First-principles data

PBEsol run on Na4SiGeS4O2 in Cm (remark: doubtful: it includes the strain energy of another functional's geometry) finished: energy of mixing ΔE_mix (reference states: Na4SiGeO6 and Na4SiGeS6, both in space group Cm) = -40.91 meV/atom